Calculated properties

PBE0-D3(BJ)//ωB97X-D3(BJ) run on gas-phase dissociation GaH3(NHMe2) → GaH2(NHMe2) + H (remark: not checked against measurements) finished: dissociation energy at 0 K = 3.42 eV